DFT results

| Formula | System | Theory | Remark | Log10 of the uptake rate on Mo(110) over that on SiO2 (150 °C) | Log10 of the uptake rate on Mo(110) over that on SiO2 (250 °C) | Log10 of the uptake rate on Mo(110) over that on SiO2 (350 °C) |
|---|---|---|---|---|---|---|
| bare molybdenum(110) versus amorphous SiO$_{2}$, OH coverage 4.1 nm⁻² | initial uptake of Mo(CO)6 after the inhibitor 2,2,6,6-tetramethyl-3,5-heptanedione (enol) (100 Pa; a full layer wherever it stays), under 10 Pa of precursor | transition-state theory on optB88-vdW//r2SCAN+rVV10 (no better than guessing on published processes) | r2SCAN+rVV10 missed its lab check on sticking probabilities; first steps on ideal surfaces, not a film's selectivity; one patch of a glass that a learned potential made; the slab has a lower form; this approach missed its lab check on selectivity; uptake on Mo(110) is rough; uptake on SiO2 is rough | 6.4 | 13.6 | 11.2 |